First-principles data

formula & system & method & remark & result \\
\hline
a-HfO$_{2}$ with a surface OH coverage of 6.7 per nm² & reaction CH3S* + H* → MeSH at a full inhibitor layer of methanethiol (bound by MeSH + OH* → CH3S* + H2O; 3.3 per nm²), surface cell area 1.19 nm² & transition-state theory on r2SCAN+rVV10 & this method missed its lab check on layers' densities and losses; one patch of a glass that a learned potential made; with estimated vibrations & Arrhenius activation energy for desorption of the gaseous product at 250 °C 1.32 eV; log10 of the pre-exponential factor for product desorption in s⁻¹ at 250 °C 17.0; common logarithm of k$_{des}$ in s⁻¹ for the volatile product at 250 °C 4.3 \\
a-InGaZnO$_{4}$ (cooling rate 3 K/ps) & O atom (bonded to 2 In and 1 Ga; 3.03 Å from the defect) at an O vacancy (charge 0; the missing O was bonded to 1 In and 2 Ga; nearest metals Ga at 1.5 Å, Ga at 1.7 Å, In at 2.4 Å, In at 3.2 Å and Ga at 3.6 Å) & r2SCAN & not checked against measurements; a learned potential made the glass; with the core hole its sign may differ & initial-state O 1s core-level binding energy shift relative to the O average in the defect-free film -0.58 eV; O 1s binding energy shift in the initial-state approximation, relative to the same atom without the defect -0.14 eV \\